Simulation summary

Calculations on ScPdGa (P-6m2) with r2SCAN meta-GGA (remark: without LO-TO splitting) yield a highest-frequency Γ mode without LO–TO splitting of 229 cm^-1. With r2SCAN meta-GGA, we obtain for Mg4Sn2STe5 (P3m1) (remark: without LO-TO splitting) a highest-frequency Γ mode without LO–TO splitting of 272 cm^-1. Calculations on K₄Au₄SnSi (C2) with PET-MAD-S 1.6 (machine-learned potential) (remark: without LO-TO splitting) yield a highest-frequency Γ mode without LO–TO splitting of 283 cm^-1. With PET-OMat-S (machine-learned potential), we obtain for KAcFeH6 (P3m1) (remark: without LO-TO splitting) a highest-frequency Γ mode without LO–TO splitting of 1629 cm^-1. With DFT (PBEsol), we obtain for 9R-BaGeO₃ (remark: without LO-TO splitting) a highest-frequency Γ mode without LO–TO splitting of 715 cm^-1. With MACE-MPA-0 (machine-learned potential), we obtain for Al6O (R-3m) (on the lattice of Ga6O) (remark: without LO-TO splitting) a highest-frequency Γ mode without LO–TO splitting of 620 cm^-1. With MACE-MPA-0 (machine-learned potential), we obtain for tetragonal CaTiO₃ perovskite (+1.5% uniaxial strain along [110]) (remark: without LO-TO splitting) a highest-frequency Γ mode without LO–TO splitting of 813 cm^-1. Calculations on BaGa2SnO6 (P4/mmm) with MACE-MPA-0 (machine-learned potential) (remark: without LO-TO splitting) yield a highest-frequency Γ mode without LO–TO splitting of 678 cm^-1. With PET-MAD-S 1.6 (machine-learned potential), we obtain for RaSr₂Hg₆As₆ (P-31m) (remark: without LO-TO splitting) a highest-frequency Γ mode without LO–TO splitting of 191 cm^-1. Calculations on TaCo₂Cu (Fm-3m) with HSE06 hybrid DFT (remark: without LO-TO splitting) yield a highest-frequency Γ mode without LO–TO splitting of 255 cm^-1. Calculations on SiH8 (I-4m2) (at 2 GPa) with PET-OMAD-S+D3(BJ) (machine-learned potential) (remark: without LO-TO splitting) yield a highest-frequency Γ mode without LO–TO splitting of 4042 cm^-1. With MACE-MPA-0 (machine-learned potential), we obtain for Y₄AuHg (P4/mmm) (remark: without LO-TO splitting) a highest-frequency Γ mode without LO–TO splitting of 112 cm^-1. With SevenNet-0 (machine-learned potential), we obtain for W₂Ru₇Ir (P3m1) (remark: without LO-TO splitting) a highest-frequency Γ mode without LO–TO splitting of 240 cm^-1. Calculations on InBi (Fm-3m) with r2SCAN meta-GGA (remark: without LO-TO splitting) yield a highest-frequency Γ mode without LO–TO splitting of 90 cm^-1. With PET-OMAD-S (machine-learned potential), we obtain for YPd₄Cu₂In (R-3m) (remark: without LO-TO splitting) a highest-frequency Γ mode without LO–TO splitting of 206 cm^-1. Calculations on CSe₂ (P4₂/mnm) (at 2 GPa) with DFT-LDA (remark: without LO-TO splitting) yield a highest-frequency Γ mode without LO–TO splitting of 1299 cm^-1. Calculations on Co2NiAl4 (R-3m) with HSE06 hybrid DFT (remark: without LO-TO splitting) yield a highest-frequency Γ mode without LO–TO splitting of 391 cm^-1. With DFT (PBEsol), we obtain for SrTa₇O₉ (P4/mmm) (remark: without LO-TO splitting) a highest-frequency Γ mode without LO–TO splitting of 663 cm^-1. Calculations on NbCu₂Al (P4/mmm) with AM05 (remark: without LO-TO splitting) yield a highest-frequency Γ mode without LO–TO splitting of 298 cm^-1. Calculations on Cs₂RbLaF₆ (Fm-3m) with DFT (PBEsol) (remark: without LO-TO splitting) yield a highest-frequency Γ mode without LO–TO splitting of 466 cm^-1. With PET-OMat-S (machine-learned potential), we obtain for FePtSe₄ (P2₁/c) (remark: without LO-TO splitting) a highest-frequency Γ mode without LO–TO splitting of 243 cm^-1. Calculations on HfAu4Ag (C2/m) with r2SCAN meta-GGA (remark: doubtful: it relaxed to a cell whose proportions differ from the given one's by over 8%; without LO-TO splitting) yield a highest-frequency Γ mode without LO–TO splitting of 151 cm^-1. Calculations on LaAlWO₆ (P312) with PET-OMat-S (machine-learned potential) (remark: without LO-TO splitting) yield a highest-frequency Γ mode without LO–TO splitting of 778 cm^-1. Calculations on Sr₂AgBi (P4/mmm) (started as P4/mmm (form 1)) with PET-OMAD-S (machine-learned potential) (remark: without LO-TO splitting) yield a highest-frequency Γ mode without LO–TO splitting of 120 cm^-1. Calculations on Pb4CdS5 (R-3m) with PET-MAD-S 1.6 (machine-learned potential) (remark: without LO-TO splitting) yield a highest-frequency Γ mode without LO–TO splitting of 259 cm^-1. Calculations on a nanosheet of HfZrS₂Te₂ (+0.5% uniaxial strain in its plane, at right angles to a shortest lattice vector) with r2SCAN meta-GGA (remark: doubtful: the k-mesh, or the interpolation on it, may be too coarse; without LO-TO splitting) yield a highest-frequency Γ mode without LO–TO splitting of 299 cm^-1. With MACE-MPA-0 (machine-learned potential), we obtain for Ag3AlS4 (I-42m) (remark: without LO-TO splitting) a highest-frequency Γ mode without LO–TO splitting of 402 cm^-1. With PET-OMat-S (machine-learned potential), we obtain for AuSn₅Sb₄ (I4/mmm) (remark: without LO-TO splitting) a highest-frequency Γ mode without LO–TO splitting of 125 cm^-1. With rVV10, we obtain for C₂H₄P₄ (Cc) (at 3 GPa) (remark: without LO-TO splitting) a highest-frequency Γ mode without LO–TO splitting of 3017 cm^-1. Calculations on cubic Laves phase Au₂Pb (-1.5% biaxial strain in the (001) plane, other dimensions held) with PET-OMat-S (machine-learned potential) (remark: without LO-TO splitting) yield a highest-frequency Γ mode without LO–TO splitting of 183 cm^-1. Calculations on Zr₃GaC (Pm-3m) with DFT (PBEsol) (remark: without LO-TO splitting) yield a highest-frequency Γ mode without LO–TO splitting of 618 cm^-1. Calculations on NbPt₃ (I4/mmm) with MACE-MPA-0 (machine-learned potential) (remark: without LO-TO splitting) yield a highest-frequency Γ mode without LO–TO splitting of 147 cm^-1.